{"formula": "Ga7P2Bi2Sb3", "sg": "R3m, #160", "case": "P = 2 GPa", "xc": "optPBE-vdW", "volume [Å³/atom]": 27.4}
{"formula": "La3Cu2Sn4", "sg": "C2/m, #12", "xc": "HSEsol+SOC", "volume [Å³/atom]": 25.7}